TiVIn in I4mm / r²SCAN / bulk modulus: 111 GPa
CaZrAs2O8 in C2/m / r²SCAN / bulk modulus: 60 GPa